DFT results

We ran PET-OMat-S (machine-learned potential) on Cr3Si-type V3Pt and found that its lowest optical phonon at the zone centre (negative if imaginary) is 103.2 cm⁻¹.